Calculated properties

formula; space group; case; theory; remark; result
Ba2CaNb3O9; Cmmm; uniaxial strain ε = -2% along [100]; PBEsol; -; "lattice constant a 5.614 Å; lattice constant b 17.30 Å; lattice constant c 4.050 Å; density 6.227 g/cm³; mean distance to the nearest neighbour 2.172 Å; shortest distance from Ba to its first shell of neighbours 2.808 Å"
SnGe; I212121; -; PBEsol; -; longest distance from Sn to its first shell of neighbours 2.786 Å
NaLaZr2O6; I-42m; -; HSE06@PBE; -; calculated band gap 5.73 eV
Pb4TeSe3; Pm-3m; uniaxial strain ε = -3.6% along [111]; PBEsol; -; "energy relative to the unstrained cell 4.592 meV/atom; uniaxial stress, positive in tension -1.418 GPa"
KSrCO3F; P-6m2; -; LDA; -; mean electron effective mass 0.58 electron masses
WMoS4; -; sheet, +1% biaxial strain in its plane; r²SCAN; -; ionization potential 5.95 eV
Ca3S2Se; P-6m2; -; PBEsol; -; "lattice constant a 3.988 Å; lattice constant c 10.27 Å; density 3.092 g/cm³; mean distance to the nearest neighbour 2.843 Å"
Ca3BiCl3; Pm-3m; -; PBEsol; -; "density 3.459 g/cm³; mean distance to the nearest neighbour 2.968 Å; lattice constant a 5.935 Å; mean distance from the Bi site to its 6 nearest neighbours 2.968 Å"
MgHgF4; Cmmm; -; LDA; "doubtful; without LO-TO splitting"; highest zone-center phonon frequency 494 cm⁻¹
W4S3Se5; P3m1; P3m1 order with 25% unlike pairs; PET-OMAD-S+D3(BJ) (machine-learned potential); -; formation energy -0.74 eV per atom
GeCO4; F-43m; -; PBE; -; formation energy -0.98 eV per atom
ScGaB2N4; P-42m; uniaxial strain ε = +0.8% along [110]; SCAN; -; mean electron effective mass 1.04 electron masses